Formula	Space group	System	Theory	Remark	Result
gaseous Ni(NH2)2	-	name: diamidonickel	ωB97M-V//ωB97X-D3(BJ)	a structure keeps a stray imaginary mode	Ni 3d share of the extra electron's orbital in the relaxed anion 76 %; Ni 4s share of the extra electron's orbital in the relaxed anion 21 %; root-mean-square radius of the extra electron's orbital in the relaxed anion 1.2 Å
c-boron arsenide	-	F(i) diffusion, path: the lowest for long-range travel, charge -1	PBEsol	not checked against measurements	migration barrier 0.74 eV
polar orthorhombic (space group No. 29) HfO2 co-substituted with La (6.25% of cation sites) and Sc (6.25% of cation sites) plus compensating O-site vacancies (3.12% of O sites)	-	fully relaxed (zero stress), one Hf28La2Sc2O62 SQS realization, single ferroelectric domain, Voigt axes 1 ∥ long lattice vector and 3 ∥ P counted from fluorite	r2SCAN	not checked against measurements	piezoelectric constant d33 -2.1 pm/V; piezoelectric constant d31 -3.1 pm/V; piezoelectric constant d32 -2.9 pm/V; piezoelectric constant d15 -3.8 pm/V; piezoelectric constant d24 5.6 pm/V; piezoelectric constant d33,f of a clamped film (along c) -3.82 pm/V
Ti(HI)NI2* formation from Ti(NH)I3* on N/Ti-terminated TiN(100)	-	-	optB88-vdW//rev-vdW-DF2	this method puts whole depositions too far uphill; a bond is so stretched that an adsorbate may be little more than its pieces	reaction energy (each species adsorbed separately) 2.24 eV
gas-phase dissociation Co(CO)(NO)(SMe2)⁻ → Co(CO)(NO)⁻ + Me2S	-	-	ωB97M-V//ωB97X-D3(BJ)	not checked against measurements; spin-contaminated	dissociation energy at 0 K 0.20 eV
isolated neutral Cs–Ir diatomic system	-	lowest state found, E(AB) − E(A) − E(B)	scalar-relativistic CCSD(T)	not checked against measurements; lacks spin-orbit coupling, which matters here	interaction energy (2 Å apart) 0.895 eV; interaction energy (2.2 Å apart) -0.819 eV; interaction energy (2.4 Å apart) -1.454 eV
formation of [Cu(C2H2O2S)(H2O)2]⁻ from [Cu(H2O)4]⁺ and C2H2O2S²⁻ in aqueous solution with release of 2 H2O	-	ligand, in any protonation state: thioglycolate	r2SCAN-D4/SMD//B3LYP-D4 with no outer waters	the same calculation in ωB97M-V/SMD missed its lab check; the method's mean absolute error on like measurements is 8.8 log units	log10 of the binding constant at 25 °C 25.5
BiScO3 crystallized in a perovskite lattice	-	unstressed R3c structure, pseudo-cubic axes ordered a ≤ b ≤ c	LDA	not checked against measurements	mean polar displacement of Sc along a 0.155 Å; mean polar displacement of Sc along b 0.155 Å; mean polar displacement of Sc along c 0.155 Å
MgO:Be (rock salt, 2 Be_Mg in 16 f.u.)	-	one special quasirandom structure, (111) epitaxial film, biaxial misfit strain +2%, P1	HSE06 on r2SCAN+rVV10 geometries	not checked against measurements	calculated band gap 6.07 eV
amorphous Si3N4 surface with 4.3 NH2 nm⁻² and 4.3 NH nm⁻²	-	reaction N-H* + Ru(tmm)(CO)3 → N-Ru(CO)3(tmm·H)* (Ru(tmm)(CO)3 = tricarbonyl(trimethylenemethane)ruthenium) at a full inhibitor layer of 1,2,4-triazole (bound by triazole + NH2* → C2H2N3* + NH3; 3.4 per nm²), less one molecule per cell,, 10 Pa gas pressure, 1.16 nm² cell	transition-state theory on HSE06-D3(BJ)//r2SCAN+rVV10	not checked against measurements; its edge-sharing tetrahedra may be unusually reactive; one patch of a glass that a learned potential made; the slab has a lower form; with estimated vibrations	log10 of the rate constant of the reaction from the adsorbed state in s⁻¹ (250 °C) -5.3
the reaction SiI2OCH(CH2N(CH3)2)(CH3)* → SiIOCH(CH2N(CH3)2)(CH3)* + I* on Ni-terminated δ-Ni2Si(100) (axes b < a < c)	-	-	harmonic transition-state theory on RPBE//rev-vdW-DF2	-	log10 of the forward rate constant in s⁻¹ (200 °C) 10.9; log10 of the forward rate constant in s⁻¹ (300 °C) 11.1; log10 of the forward rate constant in s⁻¹ (400 °C) 11.3; log10 of the backward rate constant in s⁻¹ (300 °C, per site at unit coverages) 6.3
isolated neutral F–Ti diatomic system	-	lowest electronic state found, head-on collision, vs. center-of-mass energy	scalar-relativistic LDA	not checked against measurements	distance of closest approach (at 1000 eV) 0.3786 Å; distance of closest approach (at 3000 eV) 0.2334 Å
tetragonal P4mm BaTiO3(001) slab between two Rh-terminated RhAl(001) contacts held at the same potential	-	16 cation planes thick, ending in TiO2 below and BaO above, CsCl-type RhAl strained to fit the film, abrupt single-domain model, polarized toward the top interface, planes counted from the interface that the polarization points away from	r2SCAN+rVV10	not checked against measurements; the electrode is strained by up to 5.7%	mean cation Bader charge in cation plane 13 2.28 e; mean cation Bader charge in cation plane 14 1.56 e; mean cation Bader charge in cation plane 15 2.27 e; mean cation Bader charge in cation plane 16 1.50 e
an O vacancy with added 2 F near the interface of amorphous Al2O3 on amorphous InGaZnO4	-	1.2 Å into the amorphous Al2O3 from interface 1	HSE06	one site in one model; includes a wider rearrangement of the stack; a lower structure may be missing; not checked against measurements	binding energy (positive if bound) relative to 2 free F atoms (Fermi level at the VBM of amorphous InGaZnO4) 2.93 eV; binding energy (positive if bound) relative to 2 free F atoms (Fermi level at mid-gap of amorphous InGaZnO4) 5.56 eV; binding energy (positive if bound) relative to 2 free F atoms (Fermi level at the CBM of amorphous InGaZnO4) 8.18 eV
Sr-substituted m-phase ZrO2 (P21/c) with a Sr cation fraction of 6.25% and a compensating O-vacancy fraction of 3.12%	-	polar-phase (001) in-plane lattice, ε∥ = +2%, this phase in its lowest-energy epitaxial orientation, single quasirandom Zr30Sr2O62 supercell	r2SCAN+rVV10	the monoclinic phase is strongly distorted	mean Bader charge of Sr 1.59 e; mean Bader charge of Zr 2.67 e; mean Bader charge of O -1.35 e
AlN (aluminum nitride)	P63mc, hexagonal	ordered alloy with C on 1 of 8 N sites, wurtzite structure, neutral Al8N7C cell of symmetry Cm, in tension along [0001], other stresses relaxed	r2SCAN	the cell distorts with no load, and only one orientation of that was followed; past the peak, where the crystal may have given way	magnetic moment (per 16-atom cell, at 3.4% tensile strain) 1 μB
gas-phase silylation Si(CH3)3(N(CH3)2) + Si2H6 → CH3Si(CH3)2SiH3 + SiH3N(CH3)2	-	-	ωB97M-V//ωB97X-D3(BJ)	not checked against measurements	reaction enthalpy at 298 K 16.5 kJ/mol; Gibbs energy of reaction at 100 °C and 1 bar 11.5 kJ/mol; Gibbs energy of reaction at 200 °C and 1 bar 10.1 kJ/mol; Gibbs energy of reaction at 300 °C and 1 bar 8.8 kJ/mol; Gibbs energy of reaction at 400 °C and 1 bar 7.5 kJ/mol
a 5-layer stack of WS2 in AbA BcB CbC BaB AcA stacking	-	sites lettered from the bottom, anions in capitals	optB86b-vdW	not checked against measurements	valence band maximum relative to the vacuum above -5.416 eV; conduction band minimum relative to the vacuum above -4.332 eV
TiSi2	Fddd	free-standing 1.85 nm thick (010) film, with a the shortest axis and c the longest, 27 atomic layers, both faces Si-terminated and cut 0.72 Å above the next Ti layer, 300 K, current along [10-1]	PBEsol on rescaled r2SCAN geometries	not checked against measurements	ballistic conductance per width (Fermi level shifted by -0.2 eV) 10.9 G₀/nm; ballistic conductance per width (Fermi level shifted by -0.1 eV) 10.9 G₀/nm; ballistic conductance per width (Fermi level shifted by +0.1 eV) 9.78 G₀/nm; ballistic conductance per width (Fermi level shifted by +0.2 eV) 9.46 G₀/nm
tetragonal (P42/nmc) HfO2 with Sc on 6.25% of the cation sites and compensating vacancies on 1.56% of the O sites	-	clamped to the polar phase's (111) plane at +1% biaxial strain, in its own lowest orientation, one quasi-random Hf30Sc2O63 cell	LDA	not checked against measurements; the tetragonal cell is distorted, and is tetragonal only on average	shortest edge of the pseudocubic cell 5.004 Å; middle edge of the pseudocubic cell 5.054 Å; longest edge of the pseudocubic cell 5.097 Å
oxygen interstitial (O_i) in a-In-Ga-Zn-O with In:Ga:Zn = 2:1:2	-	per-site values, averaged	HSE06	a learned potential made the glass; not checked against measurements, and a related check on crystals missed; the RPA puts such levels lower in energy	transition level below conduction band (0/-2) 0.74 eV
bare NiAl(110)	-	I atom (bonded to Si; one of 3 alike) of intact adsorbed SiI4, coverage 1.08 per nm²	r2SCAN ΔSCF on r2SCAN+rVV10 geometries	its lab check passed, but had no case like this; at best metastable, as a reacted form is lower	core-level I 3d5/2 binding energy (from the Fermi level, calibrated to one measured line) 620.00 eV
clean Mo(110)	-	reaction HfCl4 → HfCl3* + Cl* (dissociative adsorption), in-plane supercell area 1.12 nm²	transition-state theory on RPBE//r2SCAN+rVV10	r2SCAN+rVV10 missed its lab check on barriers	log10 of the rate constant of crossing the barrier in s⁻¹ (from the adsorbed state, 100 °C) 11.3; log10 of the rate constant of crossing the barrier in s⁻¹ (from the adsorbed state, 200 °C) 11.5; log10 of the rate constant of crossing the barrier in s⁻¹ (from the adsorbed state, 300 °C) 11.6; log10 of the rate constant of crossing the barrier in s⁻¹ (from the adsorbed state, 400 °C) 11.7
wurtzite AlN co-doped with Li (8.33% of cation sites) and Ti (16.7% of cation sites)	-	relaxed lattice parameters and positions (zero stress), one Al36Ti8Li4N48 SQS, no configurational averaging	PBEsol	the same calculation in r2SCAN+rVV10 missed its lab check	electromechanical coupling kt² 14.8 %
AlH(CH3) adsorbed on Al-terminated Al3Ti(110)	-	-	rev-vdW-DF2	-	shortest bond from adsorbate Al to surface Al 2.66 Å; shortest bond from adsorbate Al to surface Ti 2.67 Å; shortest bond from adsorbate H to surface Al 1.73 Å; Al-C bond length within the adsorbate 1.97 Å; C-H bond length within the adsorbate 1.10 Å; Al-H bond length within the adsorbate 1.84 Å
hcp ruthenium	-	Cr(Ru)	r2SCAN	the same calculation in PBEsol missed its lab check	lowest principal value of the elastic dipole (positive if it expands the crystal) -2.1 eV; middle principal value of the elastic dipole (positive if it expands the crystal) -2.1 eV; highest principal value of the elastic dipole (positive if it expands the crystal) -1.2 eV
c-silicon	-	Ag(Si), charge -1, spin 1, about C3v symmetry, nucleus: Si with 4 Si at 2.35 to 2.36 Å, 3.85 Å from the atom with the most spin, mean of 6 alike	r2SCAN on HSE06 geometries	the ground state is unsure; the isotropic part lacks core polarization	isotropic ²⁹Si hyperfine coupling a -6.67 MHz; axial ²⁹Si hyperfine coupling b (A∥ = a + 2b) -1.66 MHz
Ir on Ta's site in amorphous Ta39Al14N47	-	mean over sites	PBEsol on r2SCAN geometries	not checked against measurements; a learned potential made the glass; some hops don't start from their lowest state; sites were chosen for an easy hop of the host's atom	binding energy to a neighbouring Ta vacancy (positive if they attract) -0.45 eV; barrier to hop into a neighbouring Ta vacancy 1.40 eV; activation energy of the vacancy hop relative to Ta's own (barrier difference less binding) 0.06 eV
interstitial C at the (211) twin boundary in θ-CuAl2	-	one segregated atom for every 0.74 nm² of boundary	RPBE	not checked against measurements	Rice-Wang change in the work of separation per solute atom (negative if embrittling) (solute at its most stable site on either fracture surface) -0.16 eV
Zr-substituted perovskite CaTiO3 (6 Zr on Ti sites per 8 formula units)	-	single quasirandom supercell with P21 symmetry at zero stress, pseudocubic axes a, b, c from shortest to longest	r2SCAN+rVV10	not checked against measurements; includes local shifts around the defects	mean polar displacement of Ti along a 0.000 Å; mean polar displacement of Ti along b 0.000 Å; mean polar displacement of Ti along c 0.124 Å
amorphous indium gallium zinc oxide with an atomic ratio of In:Ga:Zn = 1:1:4	-	O atom (bonded to 2 In and 2 Zn at 2.04 to 2.18 Å), quenched, defect-free, sample ID 1	r2SCAN with semicore states	such values missed their lab check; a learned potential made the glass; the sign means little, as η is near 1	quadrupole coupling C_Q of ¹⁷O 2.64 MHz
amorphous In-Ga-Zn oxide (In:Ga:Zn = 1:3:6)	-	O atom (of a hydroxyl; neighbours Zn at 1.97 Å (which has 4 O), In at 2.14 Å (5 O); H at 0.970 Å; 0.97 Å from the defect) at interstitial H (charge +1; as a hydroxyl; nearest metals Zn at 2.5 Å, Zn at 2.5 Å, In at 2.7 Å, Ga at 2.9 Å and Zn at 3.0 Å)	r2SCAN with half a core hole	such values missed their lab check; a learned potential made the glass; the structure isn't a minimum in HSE06	shift of the onset of the O K-edge absorption (relative to the same atom without the defect) 2.48 eV; shift of the centroid of the O K-edge absorption (relative to the same atom without the defect) 1.44 eV